Compound	Symmetry	Case	Method	Result	expt.
Ba1 Ge2 Zr1 (100) surface	Pmn2₁	d_slab = 7.8 Å	DFT-LDA	average nearest-neighbor distance 2.745 Å; vertical distance between the film's topmost and bottommost nuclei 6.974 Å; shortest interatomic distance 2.505 Å	-
Co2 Sc1 Si2 (100) surface	I4/mmm	d_slab = 7.5 Å	GGA-PBEsol	calculated bandgap 0.00 eV	-
Pt1 S1 Se3 Sn1	P3m1	P(S), 1 in every 4 substituted	r2SCAN+D3(BJ)	ΔE_sub 1.58 eV	-
Pb1 S1 Se1 Sn1	Pmm2	Pb(Sn)×, 32-atom supercell, referenced to the pure elements	r²SCAN	defect formation energy -0.54 eV	-
fcc Ag	-	-	RPBE	average DOS within approximately ±0.4 eV of the Fermi level 0.311 states/eV per atom	-
Al1 Ga1 In2 O6 (11-20) surface	R-3	d_slab = 7.9 Å	GGA-PBEsol	ionisation energy 6.54 eV	-
Al1 O3 Sc1	R3c	-	MACE-MPA-0 (machine-learned potential)	bulk modulus B0 180 GPa	Al1 O3 Sc1 (orthorhombic perovskite, Pnma): bulk modulus 218 GPa (298 K)
PdNiGe2	Pmc21	-	GGA-PBE	average DOS within approximately ±0.2 eV of the Fermi level 0.303 states/eV per atom	-
zinc-blende CdTe (110) surface	-	d_slab = 9.2 Å	GGA-PBEsol	surface energy per unit area 0.27 J/m²	-
C2 Si1 Zr1 (11-20) surface	R3m	d_slab = 4.9 Å	GGA-PBEsol	surface energy per unit area 1.76 J/m²	-
Mg1 O3 Si1 (100) surface	C2/m	d_slab = 10.3 Å	GGA-PBEsol	E_vac − E_CBM 3.31 eV	-
orthorhombic PtGe (100) surface	-	d_slab = 11.5 Å	PET-MAD-S 1.6 (machine-learned potential)	surface energy per unit area 1.29 J/m²	-